{"compound": "TlSnCsCl6", "space_group": "#149", "method": "PBEsol", "remark": "without LO-TO splitting", "top optical phonon [cm⁻¹]": 235}
{"compound": "Ge3Si", "space_group": "P-3m1", "method": "PBEsol", "volume [Å³ per atom]": 22.0}
{"compound": "InKCl3", "space_group": "#146", "method": "MACE-MPA-0 (machine-learned potential)", "energy of formation [eV per atom]": -1.54}
{"compound": "Sr2NF", "space_group": "#166", "method": "r²SCAN", "remark": "without LO-TO splitting", "top optical phonon [cm⁻¹]": 431}
{"compound": "Al4FeCr3", "space_group": "#123", "method": "PBEsol", "remark": "not the ground state", "transverse speed of sound in a polycrystal [km/s]": 4.257, "elastic Debye temperature [K]": 596.8}
{"compound": "Pb7C3", "space_group": "#44", "method": "SG4", "volume [Å³ per atom]": 25.3}
{"compound": "ordered In0.4Al0.6As", "space_group": "#44", "method": "PET-MAD-S 1.6 (machine-learned potential)", "shear modulus (Hill average) [GPa]": 33.33, "Young's modulus (Hill average) [GPa]": 84.93, "Poisson's ratio (Hill average)": 0.274, "Vickers hardness (empirical estimate) [GPa]": 5.032, "longitudinal speed of sound in a polycrystal [km/s]": 4.846, "transverse speed of sound in a polycrystal [km/s]": 2.703}
{"compound": "V2Ta3", "space_group": "#69", "method": "HSE06", "volume [Å³ per atom]": 16.2}